First-principles data

[r2SCAN+rVV10] otherwise clean AlN(10-10), reaction OH* + H* → O* + H2(g) (elimination from an adsorbed fragment; the group's H leaves with the other site's H, and its O atom bonds to that site) at two bonded surface atoms (Al-OH and N-H), 1.23 nm² cell: change in slab dipole per cell along the outward normal from before to after the step, once any volatile product has left = -0.07 e Å
[r2SCAN+rVV10] (2×1)-reconstructed Si0.5Ge0.5(100) surface with each dimer atom terminated by one hydrogen atom, etch step (*Ge)(*GeH)(*Si)Si(OH) + H2O(g) + H2O(g) → (*Ge)(*Si)Si(OH)2 + *GeH2 + H2O(g) (H2O breaking the Si-Ge dimer bond, with a second H2O as the proton's relay), initial d(Si–O) = 1.66 Å, d(Si–Si) = 2.36 Å, d(Si–Ge) = 2.40 and 2.46 Å at the reacting Si, 2.46 Å bond cleaved, 1.22 nm² supercell (remark: one random arrangement of the alloy; the saddle may be that of another motion): transition-state shift in the cell's outward dipole moment, referenced to the surface before the step = 0.25 e Å, Hirshfeld atomic charge q(Si) of the reacting atom at the TS = 0.29 e, Hirshfeld atomic charge q(Ge) of the reacting atom at the TS = -0.09 e
[r2SCAN+rVV10] α-cristobalite SiO2(101) surface with 4.9 single silanol groups/nm², reaction O-SiH(NMe2)2* + glycol → O-SiH(NMe2)(OCH2CH2OH)* + HNMe2 (co-reactant's ligand exchange; following O-H* + SiH(NMe2)3 → O-SiH(NMe2)2* + HNMe2; the grafted Si is bonded to one O of the surface), simulation cell of area 1.63 nm²: change in slab dipole per cell along the outward normal from before to after the step, once any volatile product has left = 0.03 e Å
[r2SCAN+rVV10] Si(111):Br (1 Br per top Si), etch step (*Si)3SiBr + MeOH(g) → (*Si)3Si(OCH3) + HBr(g) (MeOH replacing Br), in-plane cell area of 1.15 nm²: transition-state shift in the cell's outward dipole moment, referenced to the surface before the step = 0.20 e Å, Hirshfeld atomic charge q(Si) of the reacting atom at the TS = 0.15 e, Hirshfeld atomic charge q(Br) of the reacting atom at the TS = -0.16 e, Hirshfeld atomic charge q(O) of the reacting atom at the TS = -0.11 e, Hirshfeld atomic charge q(H) of the reacting atom at the TS = 0.08 e, dipole moment change Δμz per cell (z pointing out of the surface, after minus before the step, any volatile product removed) = 0.12 e Å
[r2SCAN+rVV10] Ge(111):H (1 H per top Ge), etch step (*Ge)SiH2F + HF(g) + H2O(g) → *GeH + H2O(g) + SiH2F2(g) (HF breaking the last Si-Ge back bond, with H2O as the proton's relay), in-plane cell area of 1.25 nm²: dipole moment change Δμz per cell (z pointing out of the surface, after minus before the step, any volatile product removed) = 0.07 e Å
[r2SCAN+rVV10] β-Si3N4(0001) surface with 6.0 NH2/nm² and 6.0 NH/nm², reaction Al-N-H* + TiCl4 → Al-N-TiCl3* + HCl (next cycle's ligand exchange; following N-H* + AlMe3 → N-AlMe2* + CH4 and then N-AlMe2* + NH3 → N-AlMe(NH2)* + CH4 and then N-AlMe(NH2)* + NH3 → N-Al(NH2)2* + CH4; the grafted Al is bonded to one N and two NH2 of the surface), simulation cell of area 1.50 nm²: change in slab dipole per cell along the outward normal from before to after the step, once any volatile product has left = -1.28 e Å